{"compound": "free-standing ZrO2 slab (parent phase: monoclinic P21/c, orientation: (010), cation layers: 2)", "system": "bare", "method": "r²SCAN+rVV10", "remark": "not checked against measurements; it may have no barrier to the lower form; only metastable", "cation layer 1 effective coordination number (layers numbered from the higher-vacuum-level side)": 5.0, "cation layer 2 effective coordination number (layers numbered from the higher-vacuum-level side)": 4.8}
{"compound": "a free-standing (110) film of 2 cation layers cut from tetragonal (P42/nmc) HfO2", "system": "indexed on a 3.6 × 3.6 × 5.2 Å cell, bare, held to its symmetry", "method": "r²SCAN+rVV10", "remark": "not checked against measurements; keeps its phase only while its symmetry is held", "effective co-ordination number of cation layer 1, counting inwards from each face and averaging the two": 4.7}